At the PBEsol on HSE06 geometries level, a Si dangling bond (backed by three Si, a centre of the Pb family) (charge +1; 1.0 Å into the Si from the interface; nearest its centre are Si at 0.0 Å, Si at 2.3 Å and Si at 2.3 Å) in a stack of SiO2 on (110)-oriented Si (remark: atoms' shifts narrowly missed their lab check; one small model of the interface) shows a defect-induced Si 2p core-level binding-energy shift without final-state effects, for an individual atom 0.0 Å from the defect centre of 1.39 eV, a change in Si 2p binding energy on introducing the defect (initial-state model, 2-atom average for the lower-valued of 2 kinds of site 2.3 Å from the defect centre) of 0.55 eV, an initial-state Si 2p core-level shift (CLS) in binding energy due to the defect for a single atom at 2.3 Å from its centre (higher in value of 2 inequivalent sites there) of 0.60 eV, a defect-induced O 1s core-level binding-energy shift without final-state effects, for an individual atom 3.3 Å from the defect centre of 0.44 eV, an initial-state O 1s BE shift due to the defect for the atom with the lower of 2 distinct values 3.4 Å from its center of 0.34 eV and an initial-state O 1s core-level shift (CLS) in binding energy due to the defect for a single atom at 3.4 Å from its centre (higher in value of 2 inequivalent sites there) of 0.44 eV.